{"compound": "ordered Hg0.5Zn0.5S0.5Se0.5", "space_group": "R3m", "method": "PET-OMAD-S (machine-learned potential)", "B_0 [GPa]": 60}
{"compound": "Cu3Zn3P4", "space_group": "P-43m", "method": "PET-OMat-S (machine-learned potential)", "B_0 [GPa]": 89}
{"compound": "TaSiC2", "space_group": "P63mc", "method": "MACE-MPA-0 (machine-learned potential)", "B_0 [GPa]": 165}
{"compound": "ScIn2AlO6", "space_group": "R3", "method": "SevenNet-l3i5 (machine-learned potential)", "B_0 [GPa]": 169}